crystal & space group & system & theory & remark & result \\
\hline
(110)-oriented Al2FeRu surface & Fm-3m, no. 225 & thickness t = 6.2 Å & DFT (PBEsol) & - & mean distance to the nearest neighbour 2.508 Å; distance between the film's outermost nuclei 4.258 Å; shortest distance between two atoms 2.474 Å \\
(110)-oriented AlCr5 surface & P4/mmm, no. 123 & thickness t = 6.1 Å & r2SCAN meta-GGA & doubtful & mean distance to the nearest neighbour 2.555 Å; distance between the film's outermost nuclei 4.446 Å; shortest distance between two atoms 2.531 Å \\
(100)-oriented Co2Ni8Pt surface & C2/m, no. 12 & thickness t = 6.1 Å & DFT (PBEsol) & - & mean distance to the nearest neighbour 2.367 Å; distance between the film's outermost nuclei 5.258 Å; shortest distance between two atoms 2.318 Å \\
(0001)-oriented Hf3Mg3Zr surface & P63/m, no. 176 & thickness t = 9.9 Å & r2SCAN meta-GGA & - & mean distance to the nearest neighbour 3.010 Å; distance between the film's outermost nuclei 7.738 Å; shortest distance between two atoms 2.946 Å \\
(110)-oriented Hf4MnRh3 surface & P4/mmm, no. 123 & thickness t = 4.5 Å & DFT (PBEsol) & - & mean distance to the nearest neighbour 2.585 Å; distance between the film's outermost nuclei 2.361 Å; shortest distance between two atoms 2.505 Å \\
CHfNbSn & - & (10-10) slab, ~8 Å thick, outermost Sn replaced by Ge & DFT (PBEsol) & - & mean distance to the nearest neighbour 2.321 Å; height between the outermost atoms 7.209 Å; distance from a replaced site to the nearest atom of the rest of the film 2.704 Å \\
MnRhNiAl & F-43m & (110) surface, 8.3 Å film & DFT (PBEsol) & - & mean distance to the nearest neighbour 2.478 Å; distance between the film's outermost nuclei 6.408 Å; shortest distance between two atoms 2.397 Å \\
Ga3AlP3As & Pmm2 & (010) surface, 9.7 Å film & HSE06 hybrid DFT & - & mean distance to the nearest neighbour 2.361 Å; distance between the film's outermost nuclei 8.421 Å; shortest distance between two atoms 2.319 Å \\
InGa3N2Sb2 & R3m & (11-20) surface, 3.8 Å film & r2SCAN meta-GGA & - & mean distance to the nearest neighbour 2.167 Å; distance between the film's outermost nuclei 3.283 Å; shortest distance between two atoms 1.859 Å \\
(10-10)-oriented HfSiTi surface & P-62m, no. 189 & thickness t = 6.0 Å & r2SCAN meta-GGA & - & mean distance to the nearest neighbour 2.623 Å; distance between the film's outermost nuclei 4.560 Å; shortest distance between two atoms 2.524 Å \\
SSe3SnZr & Pm, no. 6 & nanosheet, layer number N = 1 & HSE06+D3 & - & mean distance to the nearest neighbour 2.614 Å; height between the outermost atoms 3.241 Å; lattice constant a 3.753 Å; lattice constant b 13.11 Å \\
(001)-oriented Ge2HoNi surface & Cmcm, no. 63 & thickness t = 4.1 Å & DFT (PBEsol) & - & mean distance to the nearest neighbour 2.499 Å; distance between the film's outermost nuclei 2.242 Å; shortest distance between two atoms 2.338 Å \\
Ni3V & - & (10-10) slab, ~8 Å thick, outermost Ni replaced by Cu & DFT (PBEsol) & - & mean distance to the nearest neighbour 2.379 Å; height between the outermost atoms 7.076 Å; distance from a replaced site to the nearest atom of the rest of the film 2.460 Å \\
In4Se3S & - & sheet & r2SCAN meta-GGA & - & mean distance to the nearest neighbour 2.606 Å; height between the outermost atoms 5.372 Å; lattice constant a 3.997 Å; lattice constant b 6.919 Å; mean distance from Se to its 3 nearest neighbours 2.645 Å; mean distance from S to its 3 nearest neighbours 2.547 Å \\
(11-20)-oriented Co3Ni3Ru surface & R3m, no. 160 & thickness t = 3.8 Å & DFT (PBEsol) & - & mean distance to the nearest neighbour 2.323 Å; distance between the film's outermost nuclei 2.441 Å; shortest distance between two atoms 2.234 Å \\
(100)-oriented AlRuZr surface & Cmcm, no. 63 & thickness t = 4.1 Å & r2SCAN meta-GGA & - & mean distance to the nearest neighbour 2.464 Å; distance between the film's outermost nuclei 2.365 Å; shortest distance between two atoms 2.440 Å \\
(110)-oriented AgAuTa surface & P4/nmm, no. 129 & thickness t = 4.0 Å & r2SCAN meta-GGA & - & mean distance to the nearest neighbour 2.802 Å; distance between the film's outermost nuclei 2.105 Å; shortest distance between two atoms 2.725 Å \\
YPd3Au4 & I4/mmm & (100) surface, 6.1 Å film & r2SCAN meta-GGA & - & mean distance to the nearest neighbour 2.818 Å; distance between the film's outermost nuclei 4.517 Å; shortest distance between two atoms 2.754 Å \\
(001)-oriented N2OZr6 surface & Pnnm, no. 58 & thickness t = 4.9 Å & r2SCAN meta-GGA & - & mean distance to the nearest neighbour 2.118 Å; distance between the film's outermost nuclei 3.200 Å; shortest distance between two atoms 2.054 Å \\
In5As4Sb & Imm2 & (100) surface, 8.7 Å film & r2SCAN meta-GGA & - & mean distance to the nearest neighbour 2.647 Å; distance between the film's outermost nuclei 7.613 Å; shortest distance between two atoms 2.617 Å \\
(100)-oriented Al4Fe3 surface & I4/mmm, no. 139 & thickness t = 5.9 Å & DFT (PBEsol) & - & mean distance to the nearest neighbour 2.422 Å; distance between the film's outermost nuclei 5.245 Å; shortest distance between two atoms 2.324 Å \\
(100)-oriented MoTaW surface & I4mm, no. 107 & thickness t = 12.7 Å & r2SCAN meta-GGA & - & mean distance to the nearest neighbour 2.681 Å; distance between the film's outermost nuclei 11.25 Å; shortest distance between two atoms 2.529 Å \\
BiNa3Sb2Sr3 & - & (10-10) slab, thickness ≈ 14 Å, indices referred to the ordered cell, Ca substituted for the outermost Sr & DFT (PBEsol) & - & mean distance to the nearest neighbour 3.162 Å; height between the outermost atoms 12.30 Å; distance from a replaced site to the nearest atom of the rest of the film 3.009 Å \\
(010)-oriented Cr5V surface & Cmmm, no. 65 & thickness t = 6.0 Å & r2SCAN meta-GGA & - & mean distance to the nearest neighbour 2.434 Å; distance between the film's outermost nuclei 4.017 Å; shortest distance between two atoms 2.406 Å \\